Computed values

crystal; symmetry; method; result
FeIrPd; P4/nmm; DFT (r2SCAN); states at the Fermi level 0.75 per eV per atom
vanadium gallium germanide V5Ga2Ge; No. 140; DFT (r2SCAN); net magnetic moment 0.00 μB/atom
lithium thallium magnesium chloride LiTlMg2Cl6; No. 15; r²SCAN+rVV10; "energy above hull 111 meV/atom; cohesive energy 3.46 eV/atom; density 2.86 g/cm³; formation energy with spin-orbit coupling -1.890 eV/atom"
NaYGeCl6; P-31c; r²SCAN+rVV10; "energy above hull 25 meV/atom; cohesive energy 3.91 eV/atom; density 2.78 g/cm³"
strontium copper fluoride Sr2CuF6; No. 64; hybrid DFT (HSE06); calculated band gap 5.54 eV
Hf2GeAs; No. 123; DFT (r2SCAN); volume 19.8 Å³/atom
ZnInGaSe2S2; No. 1; DFT (r2SCAN); "nearest neighbours (Ga–S) 2.29 Å; nearest neighbours (Zn–S) 2.34 Å; nearest neighbours (Ga–Se) 2.41 Å; nearest neighbours (In–S) 2.49 Å"
Sr2Ni2In intermetallic; No. 15; DFT (r2SCAN); "quadrupole coupling size (Ni) 2.56 MHz; highest NQR line (Ni) 1.35 MHz; field gradient Vzz (In) -4.19 ×10²¹ V/m²; field gradient's asymmetry (In) 0.08; quadrupole coupling size (In) 78.3 MHz; highest NQR line (In) 13.0 MHz"